compound; space group; theory; remark; result
K2In2B2P4O16(OH)2; P-1; r²SCAN; -; calculated direct gap E_g^dir 5.15 eV
Li4Mn3FeB4O12; #1; r2SCAN+U; -; calculated direct gap E_g^dir 3.29 eV
YSCl; Pmmn; HSE06; -; "calculated direct gap E_g^dir 3.90 eV; calculated E_g^SOC 3.88 eV"
YBaKBr6; #163; HSE06; -; "calculated direct gap E_g^dir 5.60 eV; calculated E_g^SOC 5.42 eV"
PaBi2Na2Se6; #12; HSE06; -; calculated direct gap E_g^dir 2.15 eV
Cr2C3N6; #167; HSE06; -; calculated direct gap E_g^dir 3.07 eV
Ti5InTe8; #12; HSE06; -; calculated direct gap E_g^dir 0.19 eV
PaBa2O3N; #71; r²SCAN; -; "calculated direct gap E_g^dir 2.00 eV; calculated E_g^SOC 1.82 eV"
Fr2NaHoCl6; Fm-3m; r2SCAN+rVV10; 4f levels left out; "calculated direct gap E_g^dir 5.79 eV; calculated E_g^SOC 5.69 eV; calculated lowest direct bandgap including spin-orbit interaction 5.69 eV"
AlInZn3O6; #160; HSE06; -; "calculated direct gap E_g^dir 3.11 eV; calculated E_g^SOC 3.09 eV"
Mn2BaP2; #139; HSE06; -; calculated direct gap E_g^dir 1.22 eV
SnTlBr2F; #11; HSE06; -; "calculated direct gap E_g^dir 3.44 eV; calculated E_g^SOC 3.13 eV; calculated lowest direct bandgap including spin-orbit interaction 3.32 eV"